Calculations on the gas-phase dissociation Pd(hfac)⁺ → Pd⁺ + hfac (hfac: hexafluoroacetylacetonato) with ωB97M-V//ωB97X-D3(BJ) (remark: not checked against measurements) yield a ΔE of dissociation at 0 K of 2.17 eV.
Calculations on the reaction MoO2Cl2 → MoOCl2* + O* at a full inhibitor layer of 3-hexyne (bound by hexyne → C6H9* + H*; 2.6 per nm²) on bare C54-TiSi2(001) slab (lateral cell area 1.57 nm², under 10 Pa of gas) with transition-state theory on optB88-vdW//r²SCAN+rVV10 (remark: not checked against measurements; from a constrained structure, not a true saddle; its electronic state is in doubt; the product can fall back, so it assumes a further step that takes 1 s; the slab has a lower form; with estimated vibrations) yield a log10(net TOF / s⁻¹) at 250 °C, without competing reactions of -7.5, a log10(net TOF / s⁻¹) at 400 °C, without competing reactions of -5.6 and a log10(net TOF / s⁻¹) at 550 °C, without competing reactions of -4.3.
With r²SCAN, we obtain for Au (gold) (Fm-3m) (under uniaxial tension along [100], all other stress components relaxed) a minimum eigenvalue of the acoustic tensor at 5% tensile strain of 3.3 GPa and a minimum eigenvalue of the acoustic tensor at 7.5% tensile strain of -0.9 GPa.
Calculations on SiHMe3 adsorbed on fluorinated monoclinic ZrO2(-111), with 18.0 F per nm² (undissociated, 0.75 molecules/nm²) with r²SCAN+rVV10 (remark: the surface is metastable, as it has a lower form; a bond of the surface opens) yield an adsorbate charge state from Bader charge analysis (net charge, electron gain negative) of 0.13 e and a vacuum energy level shift on adsorption of -0.57 eV.
With r²SCAN, we obtain for La5Ni2Al3 (Cmcm) (r2SCAN-relaxed structure, b < c < a) a G/A (ballistic) across (111) of 0.256 ×10¹⁵ S/m².
Calculations on an adlayer of iPr-amd on Si-terminated NiSi2(111) (1.54 nm² cell, iPr-amd: N,N'-diisopropylacetamidinate) with rev-vdW-DF2 yield a work function Φ at 0.7 nm⁻² of 3.63 eV, a q_Bader per adsorbate (average, 0.7 nm⁻²) of -0.87 e, a work function Φ at 1.3 nm⁻² of 3.01 eV, a q_Bader per adsorbate (average, 1.3 nm⁻²) of -0.92 e, a work function Φ at 2.0 nm⁻² of 2.57 eV and a q_Bader per adsorbate (average, 2.0 nm⁻²) of -0.93 e.
With binary-encounter-Bethe (BEB) theory on Hartree-Fock orbitals with an ωB97M-V threshold, we obtain for gaseous SiMe3(NEt2) (name: (diethylamino)trimethylsilane) (remark: not checked against measurements) a total EI cross section (8 eV) of 0.0417 Å², a total EI cross section (10 eV) of 0.440 Å², a total EI cross section (12 eV) of 0.877 Å², a total EI cross section (15 eV) of 2.63 Å², a total EI cross section (20 eV) of 8.20 Å² and a total EI cross section (30 eV) of 16.4 Å².
With r²SCAN, we obtain for an O atom (bonded to 2 In and 1 Zn; 3.17 Å from the defect) at interstitial H (charge -1; as H on metal; nearest metals Zn at 1.7 Å, In at 2.0 Å, Zn at 2.7 Å, In at 2.8 Å and In at 3.2 Å) in amorphous In-Zn oxide (In:Zn = 2:1) (remark: not checked against measurements; a learned potential made the glass; usually not the lowest form at this charge; without the cell's charged background, about 0.2 eV higher per unit of positive charge; with the core hole its sign may differ) an O 1s binding energy shift in the initial-state approximation, relative to the O mean in the pristine film of -0.17 eV and an initial-state oxygen 1s core-electron binding energy minus that of the same atom without the defect of 0.18 eV.